crystal; space group; case; method; result
Cu3Ta14S24; P1; -; r²SCAN+rVV10; net magnetic moment 0.0 μB/atom
ZrTa₂C₂(0001) surface; R3̄m; sites: 2; RPA, on RPBE's structures; adsorption energy of CO in the RPA -2.17 eV